compound  symmetry  system  theory  result
tetragonal CaGeN  P4/nmm, No. 129  +3% uniaxial strain parallel to [001]  SCAN  density of states within about 0.2 eV of the Fermi energy 0.166 states/eV per atom
ZrTi2Se6  P-3m1  -3.6% uniaxial strain along [1-100], other dimensions held  HSE06+D3(BJ)  density of states within about 0.2 eV of the Fermi energy 0.114 states/eV per atom; strain energy per atom 11.49 meV per atom; uniaxial stress σ (positive in tension) -4.851 GPa